Calculated properties

Task: estimate the r2SCAN result for a substitutional Y impurity at the vanadium site (Y$_\text{V}$) in CV$_2$ [P-3m1] (1 in every 18 substituted).
Answer: cell parameter a 2.917 Å, lattice parameter c 4.566 Å, ⟨d$_{NN}$⟩ (dopant site, 3-fold coordination) 2.278 Å and lattice volume change on a per-atom basis 4.301 %

Q: What does PET-OMat-S (machine-learned potential) give for intermetallic MnFe$_2$Co$_2$ [P3m1]?
A: The Voigt–Reuss–Hill shear modulus is 118.9 GPa, the isotropic Young's modulus in the Voigt–Reuss–Hill (VRH) scheme is 230.2 GPa, the elastic stiffness constant C$_{11}$ is 241.2 GPa, the elastic stiffness constant C$_{12}$ is -9.10 GPa, the elastic stiffness constant C$_{13}$ is -24.37 GPa and the elastic stiffness constant C$_{33}$ is 283.2 GPa.

Task: estimate the PBEsol result for a neutral Ca vacancy in Ca2NiAuN [P4/mmm] (30-atom cell, from the pure elements).
Answer: defect formation energy 3.05 eV

Q: What does r2SCAN give for a substitutional In impurity at the Hg site (In$_\text{Hg}$) (next to 2 Se and 2 Te) in ordered Hg$_{0.75}$Zn$_{0.25}$Se$_{0.25}$Te$_{0.75}$ [Pmm2] (1 in every 12 substituted)?
A: The cell parameter a is 4.524 Å, the unit-cell edge length b is 8.977 Å, the lattice parameter c is 6.407 Å, the ⟨d$_{NN}$⟩ (dopant site, 4-fold coordination) is 2.757 Å and the lattice volume change on a per-atom basis is 1.020 %.